r²SCAN predicts that rhombohedral AlCuO$_{6}$Ti$_{2}$ in R3, No. 146 (+1.2% biaxial strain in the (0001) plane) has a lowest ω$_{opt}$(Γ) (< 0 if imaginary) of 80.13 cm^-1.

GGA-PBEsol predicts that rhombohedral Bi$_{2}$GeO$_{6}$Zn in R3, No. 146 has a lowest ω$_{opt}$(Γ) (< 0 if imaginary) of 89.27 cm^-1.

GGA-PBE gives hexagonal HfSiTi in P6$_{3}$/mmc, No. 194 a lowest ω$_{opt}$(Γ) (< 0 if imaginary) of 105.8 cm^-1.

DFT-LDA gives corundum-type O$_{3}$Tl$_{2}$ a lowest ω$_{opt}$(Γ) (< 0 if imaginary) of 75.58 cm^-1.

GFN1-xTB (tight binding) gives hexagonal BN in P$\bar{6}$m2, No. 187 (at 0.5 GPa) a lowest ω$_{opt}$(Γ) (< 0 if imaginary) of 15.52 cm^-1.

Tersoff (force field) predicts that trigonal GeSi$_{5}$ in P3m1, No. 156 (at 2 GPa) has a lowest ω$_{opt}$(Γ) (< 0 if imaginary) of 63.74 cm^-1.

PET-OMat-S (machine-learned potential) gives cubic ordered Mg$_{0.75}$Zn$_{0.25}$Te in Pm$\bar{3}$m, No. 221 a lowest ω$_{opt}$(Γ) (< 0 if imaginary) of -47.28 cm^-1.

GGA-PBE predicts that tetragonal HfO$_{2}$PbS in P4/mmm, No. 123 (at 12 GPa) has a lowest ω$_{opt}$(Γ) (< 0 if imaginary) of -182.7 cm^-1.

GGA-PBEsol gives YNbO4 in P2/c (+2% biaxial strain in the (010) plane) a lowest ω$_{opt}$(Γ) (< 0 if imaginary) of 137.1 cm^-1, an average electronic part of the relative permittivity of 4.984 and a directionally averaged long-wavelength refractive index of 2.232.

GGA-PBEsol gives hcp Cu in P63/mmc a lowest ω$_{opt}$(Γ) (< 0 if imaginary) of 112.6 cm^-1.

PET-MAD-S 1.6 (machine-learned potential) gives rhombohedral AsCdFHg in R3m, No. 160 a lowest ω$_{opt}$(Γ) (< 0 if imaginary) of 14.39 cm^-1.

SevenNet-l3i5 (machine-learned potential) predicts that MgLa2GeO6 in P4/mmm has a lowest ω$_{opt}$(Γ) (< 0 if imaginary) of 44.50 cm^-1.

DFT-LDA predicts that rhombohedral CdO$_{2}$Sr in R$\bar{3}$m, No. 166 (on the lattice of SrCaO2) has a lowest ω$_{opt}$(Γ) (< 0 if imaginary) of 90.19 cm^-1, an average electronic part of the relative permittivity of 4.864, a directionally averaged long-wavelength refractive index of 2.205 and a birefringence Δn (n$_{e}$ − n$_{o}$) of -0.040.

GGA-PBE gives half-Heusler BiNiY a lowest ω$_{opt}$(Γ) (< 0 if imaginary) of 143.6 cm^-1.

SevenNet-0 (machine-learned potential) predicts that Bi4SbO4I in C2/m has a lowest ω$_{opt}$(Γ) (< 0 if imaginary) of -37.80 cm^-1.

GGA-PBE gives trigonal AsClHg$_{2}$ in P3m1, No. 156 (on the lattice of Cd2AsCl) a lowest ω$_{opt}$(Γ) (< 0 if imaginary) of 13.20 cm^-1.

PBE+D3(BJ) gives trigonal ordered Ga$_{0.5}$Al$_{0.5}$As in P3m1, No. 156 (-1.6% biaxial strain in the (0001) plane) a lowest ω$_{opt}$(Γ) (< 0 if imaginary) of 58.78 cm^-1.

GGA-PBEsol gives ScGaAl2N4 in Pm a lowest ω$_{opt}$(Γ) (< 0 if imaginary) of 144.0 cm^-1, an average electronic part of the relative permittivity of 5.577 and a directionally averaged long-wavelength refractive index of 2.362.

r²SCAN predicts that trigonal Cd$_{3}$Se$_{2}$Te in P3m1, No. 156 (+1% biaxial strain in the (0001) plane) has a lowest ω$_{opt}$(Γ) (< 0 if imaginary) of 28.07 cm^-1.

GFN1-xTB (tight binding) predicts that rhombohedral Al$_{2}$BInP$_{4}$ in R3m, No. 160 has a lowest ω$_{opt}$(Γ) (< 0 if imaginary) of 38.78 cm^-1.

GGA-PBE gives cubic K$_{2}$O$_{6}$SbTa in Fm$\bar{3}$m, No. 225 a lowest ω$_{opt}$(Γ) (< 0 if imaginary) of 144.2 cm^-1, an average electronic part of the relative permittivity of 4.601, a directionally averaged long-wavelength refractive index of 2.145 and a birefringence Δn (n$_{e}$ − n$_{o}$) of 0.000.

SevenNet-0 (machine-learned potential) predicts that cubic HfO$_{6}$Ru$_{2}$Sr in Fm$\bar{3}$m, No. 225 has a lowest ω$_{opt}$(Γ) (< 0 if imaginary) of -378.8 cm^-1.

SevenNet-0+D3(BJ) (machine-learned potential) predicts that orthorhombic NaOSY in Pmm2, No. 25 has a lowest ω$_{opt}$(Γ) (< 0 if imaginary) of 88.06 cm^-1.

GGA-PBEsol predicts that orthorhombic ordered Ge$_{0.5}$Si$_{0.5}$O$_{2}$ in C222$_{1}$, No. 20 has a lowest ω$_{opt}$(Γ) (< 0 if imaginary) of 61.99 cm^-1, an average electronic part of the relative permittivity of 2.580 and a directionally averaged long-wavelength refractive index of 1.606.

PET-OMAD-S (machine-learned potential) gives Sr2InVO6 in P4/mmm a lowest ω$_{opt}$(Γ) (< 0 if imaginary) of -392.9 cm^-1.

PET-OMAD-S+D3(BJ) (machine-learned potential) gives AgInCl4 in C2/m (+0.75% biaxial strain in the (100) plane) a lowest ω$_{opt}$(Γ) (< 0 if imaginary) of 35.86 cm^-1.

GGA-PBEsol gives cubic Ni$_{3}$Si in Pm$\bar{3}$m, No. 221 a lowest ω$_{opt}$(Γ) (< 0 if imaginary) of 208.8 cm^-1.

GGA-PBE predicts that SrCaNCl in R3m (+3.6% biaxial strain in the (0001) plane, other dimensions held) has a lowest ω$_{opt}$(Γ) (< 0 if imaginary) of 90.35 cm^-1 and an average electronic part of the relative permittivity of 4.618.

PET-OMat-S+D3(BJ) (machine-learned potential) gives tetragonal AgGa$_{2}$LiS$_{4}$ in I$\bar{4}$2m, No. 121 a lowest ω$_{opt}$(Γ) (< 0 if imaginary) of 59.29 cm^-1.

PET-OMat-S+D3(BJ) (machine-learned potential) gives hexagonal In$_{3}$N$_{8}$V$_{3}$ in P$\bar{6}$, No. 174 a lowest ω$_{opt}$(Γ) (< 0 if imaginary) of -151.6 cm^-1.

PBEsol+D3(BJ) predicts that GaAlN2 in R3m (+6.75% shear strain between [11-20] and [1-100]) has a lowest ω$_{opt}$(Γ) (< 0 if imaginary) of 170.6 cm^-1.

GGA-PBEsol gives tetragonal Al$_{2}$GaN$_{4}$Y in P$\bar{4}$2m, No. 111 a lowest ω$_{opt}$(Γ) (< 0 if imaginary) of 169.4 cm^-1 and an average electronic part of the relative permittivity of 6.043.